DFT results

Within PBE, Li6NBr3 (Fm-3m) is found to have a magnetic moment per atom of 0.00 μ_B/atom.